[hybrid DFT (HSE06)] Sc7HfW11SbO48 (space group P1): calculated least direct gap = 4.97 eV, calculated band gap with spin-orbit coupling = 4.87 eV
[DFT (r2SCAN)] tetragonal ThCr2Si2 (space group I4/mmm): energy of formation = -0.57 eV/atom
[DFT (PBEsol)] tetragonal Y3NiSb3 (space group P4/nmm): density = 6.52 g/cm³, energy above competing phases = 40 meV/atom, states at Fermi level = 0.23 per eV per atom
[r²SCAN+U] cubic CeV2O7 (space group Pa-3): bulk modulus = 64 GPa